Compound; Symmetry; Case; Method; ΔV/V0 [%]
Al2InScN4; #115; P = 5 GPa; DFT-r2SCAN; -2.687
chalcopyrite zinc tin diphosphide; -; P = 2 GPa; DFT-r2SCAN; -2.503